Simulation summary

GGA-PBEsol gives Zn<sub>3</sub>Te<sub>2</sub>Cl<sub>2</sub> (I2<sub>1</sub>3) a directionally averaged hole effective mass (harmonic mean) of 1.761 m_0, a shear modulus (VRH average) of 8.14 GPa, a polycrystalline Young's modulus (Hill) of 22.27 GPa, a stiffness matrix element C11 of 30.64 GPa and a stiffness matrix element C12 of 26.82 GPa.

r2SCAN meta-GGA gives ScAgGa (P-6m2) a DOS near E<sub>F</sub> (about ±0.2 eV) of 0.682 states/eV per atom, an average band velocity magnitude at E<sub>F</sub> of 4.410 10⁵ m/s, an isotropically averaged Drude plasma energy of 5.066 eV, a Drude plasma frequency for light polarized in the basal plane of 4.016 eV, an unscreened plasma frequency along c of 6.690 eV and an orientationally averaged ρλ figure of merit of 10.75 10⁻¹⁶ Ω m².

r2SCAN meta-GGA predicts that Pt2CdCu (P4/mmm) has a product of resistivity and electron mean free path in the ab plane of 8.694 10⁻¹⁶ Ω m² and a ρλ along the c-axis of 12.19 10⁻¹⁶ Ω m².

r2SCAN meta-GGA gives Mg<sub>2</sub>LaTaSe<sub>6</sub> (R-3) a V/N of 26 Å³/atom.

r2SCAN+SOC predicts that Ag2ZnZrTe4 (I-4) has a calculated direct gap E<sub>g</sub>,dir of 1.212 eV.

r2SCAN meta-GGA predicts that RhInSn (Ima2) has a DOS near E<sub>F</sub> (about ±0.4 eV) of 0.455 states/eV per atom and a highest phonon frequency at q = 0 for the cell used in the calculation of 221.6 cm⁻¹.

r2SCAN meta-GGA gives CrNi (P4/mmm) a frequency of the lowest Γ-point optical mode (negative values denote imaginary frequencies) of 201.0 cm⁻¹.

WC predicts that YScSe2 (R3m) has a DOS near E<sub>F</sub> (about ±0.2 eV) of 0.347 states/eV per atom and an average band velocity magnitude at E<sub>F</sub> of 2.827 10⁵ m/s.

Measurements on CdS (wurtzite, zincblende) find a band gap of 2.42 eV (300 K, direct). vdW-DF3-opt1 predicts that CdS (cadmium monosulfide) (R3m) has a calculated band gap E<sub>g</sub> of 0.9 eV.

HSE06 hybrid DFT gives NaC<sub>2</sub>S<sub>2</sub> (C2/m) a calculated band gap E<sub>g</sub> of 1.8 eV.

SevenNet-l3i5 (machine-learned potential) predicts that La<sub>3</sub>PS<sub>2</sub> (Immm) has a frequency of the lowest Γ-point optical mode (negative values denote imaginary frequencies) of 76.73 cm⁻¹.

GGA-PBEsol predicts that Sc<sub>3</sub>AlO (Pm-3m) has a DOS near E<sub>F</sub> (about ±0.2 eV) of 0.635 states/eV per atom, a shear modulus (VRH average) of 71.28 GPa, a polycrystalline Young's modulus (Hill) of 176.0 GPa, a stiffness matrix element C11 of 201.5 GPa, a stiffness matrix element C12 of 64.80 GPa and a stiffness matrix element C44 of 73.31 GPa.

r2SCAN meta-GGA gives GaAl<sub>4</sub>N<sub>5</sub> (I4/m) a B<sub>0</sub> of 272 GPa.

GGA-PBEsol predicts that A15 wolfram (+1.5% biaxial strain in the (001) plane, other dimensions held) has a frequency of the lowest Γ-point optical mode (negative values denote imaginary frequencies) of 93.36 cm⁻¹.

PET-OMat-S (machine-learned potential) gives In<sub>7</sub>PAs<sub>6</sub> (R3m) a B<sub>0</sub> of 49 GPa.

HSE06 hybrid DFT gives NbCo<sub>2</sub>Pt (Fm-3m) a V/N of 14 Å³/atom.

PET-OMAD-S (machine-learned potential) predicts that RbKAuAs (Ama2) has a frequency of the lowest Γ-point optical mode (negative values denote imaginary frequencies) of 45.02 cm⁻¹.

AM05 predicts that MnNi<sub>3</sub>Ga<sub>2</sub> (P-3m1) (-0.75% biaxial strain in the (0001) plane) has a magnetization M of 0.6 μB per atom.

HSE06 hybrid DFT predicts that MgHgZnCdTe4 (Cm) (-2% biaxial strain in the (010) plane) has a calculated band gap E<sub>g</sub> of 1.4 eV.

MACE-MPA-0 (machine-learned potential) gives Ti<sub>6</sub>PdSn<sub>2</sub> (P-62m) a V/N of 18 Å³/atom.

GGA-PBEsol predicts that LiZnSbO<sub>4</sub> (I-4) has a heat of formation of -1.5 eV per atom.

r2SCAN meta-GGA predicts that La<sub>2</sub>Sc<sub>3</sub>P<sub>4</sub>As (Imm2) has a DOS near E<sub>F</sub> (about ±0.2 eV) of 0.082 states/eV per atom.

DFT-LDA gives NbAg<sub>5</sub> (P4/mmm) a DOS near E<sub>F</sub> (about ±0.2 eV) of 0.510 states/eV per atom.

r2SCAN meta-GGA predicts that In<sub>2</sub>Al<sub>2</sub>PSb<sub>3</sub> (P3m1) (remark: without LO-TO splitting) has a highest optical phonon frequency at Γ of 410 cm⁻¹.

MACE-MPA-0+D3(BJ) (machine-learned potential) gives LiYSe<sub>2</sub> (I4<sub>1</sub>/amd) a heat of formation of -1.8 eV per atom.

r2SCAN meta-GGA predicts that Mn<sub>2</sub>ZnGaGe<sub>2</sub> (Cmcm) has a DOS near E<sub>F</sub> (about ±0.4 eV) of 0.466 states/eV per atom, a spin polarization near E<sub>F</sub> of -3.50 %, a highest phonon frequency at q = 0 for the cell used in the calculation of 282.6 cm⁻¹ and a largest on-site spin moment of 2.745 μ_B.

GGA-PBEsol gives Ta<sub>3</sub>Mn (P4/mmm) (remark: without LO-TO splitting) a highest optical phonon frequency at Γ of 262 cm⁻¹.

PET-OMat-S (machine-learned potential) predicts that CdZn<sub>3</sub>SSe<sub>3</sub> (Cm) (remark: without LO-TO splitting) has a highest optical phonon frequency at Γ of 278 cm⁻¹.

HSE06 hybrid DFT gives Mn3Si (Pm-3n) (on the lattice of Mo3Si) (remark: doubtful; without LO-TO splitting) a highest optical phonon frequency at Γ of 415 cm⁻¹.

GLLB-SC predicts that Zn2Cd2SeTe3 (Amm2) has a directionally averaged hole effective mass (harmonic mean) of 0.197 m_0.

GGA-PBEsol gives PtGeSi (P4/nmm) a DOS near E<sub>F</sub> (about ±0.2 eV) of 0.366 states/eV per atom, a shear modulus (VRH average) of 15.64 GPa, a polycrystalline Young's modulus (Hill) of 45.28 GPa, a stiffness matrix element C11 of 171.0 GPa, a stiffness matrix element C12 of 131.6 GPa and a stiffness matrix element C13 of 129.7 GPa.

r2SCAN meta-GGA predicts that PNSe (I212121) has a frequency of the lowest Γ-point optical mode (negative values denote imaginary frequencies) of 63.14 cm⁻¹, a mean electronic dielectric constant ε<sub>∞</sub> of 5.399 and a zero-frequency electronic refractive index (directional average) of 2.324.